Computed values

When Al32Co15Zr12 (R3m, no. 160) is calculated with r²SCAN, the bulk modulus B_0 is 136 GPa.
When AlIn12P13 (R3, no. 146) is calculated with HSE, the volume is 25.2 A^3/atom.
We ran r²SCAN on sodalite-type Al6Ca4O13 and found that its modulus of elasticity in shear is 35 GPa and its Young's modulus E is 95 GPa.
We ran r²SCAN+rVV10 on Ta2Si (I4/mcm) and found that its modulus of elasticity in shear is 127 GPa and its Young's modulus E is 322 GPa.
We ran HSE on As4Ca8Cd3MgTe6 (Pm, no. 6) and found that its calculated SOC-corrected band gap is 1.56 eV.
When La5RhTe4 (R-3m) is calculated with r²SCAN+rVV10, the net magnetization is 0.00 μB per atom.
When Ag2FeNiSe4 (I-4, no. 82) is calculated with r²SCAN+rVV10, the volume is 22.8 A^3/atom.
We ran r²SCAN on ordered ZnTe0.5S0.5 (I-42d, no. 122) and found that its modulus of elasticity in shear is 30 GPa and its Young's modulus E is 78 GPa.
We ran r²SCAN on In3La3Pt2Ru (Pnma, no. 62) and found that its mass per unit volume is 9.81 g/cm3, its energy above the convex hull of competing phases is 21 meV per atom, its E_coh is 4.95 eV atom⁻¹ and its D(E_F) is 0.56 per eV per atom.
When CuGeI3Sb (P-3m1, no. 164) is calculated with r²SCAN, the E_form is -0.21 eV atom⁻¹.
We ran r²SCAN on Tl2WO4 (C2) and found that its volume is 19.7 A^3/atom.
We ran r²SCAN on B8Ca23O24PtSb8 (11-22) (P-6m2, no. 187) and found that its WF is 2.69 eV.
When Ni11O24Rb4 (P-1, no. 2) is calculated with r²SCAN+U, the modulus of elasticity in shear is 32 GPa and the Young's modulus E is 82 GPa.
We ran r²SCAN on a neutral missing Cu atom (V_Cu) in Al7Cu4GaNi4 (P4/mmm, no. 123) (Cu-rich) and found that its defect formation energy is 0.12 eV.
We ran GGA-PBEsol on Cd3Nb4O14Zn (C2, no. 5) and found that its volume is 12.6 A^3/atom.
We ran r²SCAN+rVV10 on S2SbSe2Sn (P-3m1, no. 164) and found that its mass per unit volume is 5.14 g/cm3, its energy above the convex hull of competing phases is 70 meV per atom, its E_coh is 3.28 eV atom⁻¹ and its D(E_F) is 0.24 per eV per atom.
When KRu4Sb12 (301) (Im-3, no. 204) is calculated with r²SCAN, the E_surf is 0.86 J/m².
We ran DD-r²SCANH with spin-orbit coupling on Ag2BeS4Sn (I-4, no. 82) and found that its calculated E_gap is 2.35 eV.
When BeCdSi2As4 (I-4) is calculated with HSE, the calculated E_gap is 1.80 eV.
We ran r²SCAN on Al3Co4Fe (P4/mmm, no. 123) and found that its mass per unit volume is 6.77 g/cm3, its energy above the convex hull of competing phases is 30 meV per atom, its E_coh is 4.73 eV atom⁻¹ and its D(E_F) is 0.27 per eV per atom.
When Cd4Mg10SnTe16 (Imm2, no. 44) is calculated with r²SCAN+rVV10, the volume is 34.1 A^3/atom.
We ran r²SCAN on CeN (Fm-3m) and found that its E_form is -1.70 eV atom⁻¹. In experiments on it, the formation enthalpy is -326 kJ/mol (rock salt).
We ran HSE on Mg4N2O (R3m, no. 160) and found that its calculated E_g^dir is 2.19 eV.
When Ni16Pt16Ge6Si24BAs (P1) is calculated with r²SCAN, the mass per unit volume is 9.91 g/cm3, the energy above the convex hull of competing phases is 41 meV per atom, the E_coh is 5.35 eV atom⁻¹ and the D(E_F) is 0.33 per eV per atom.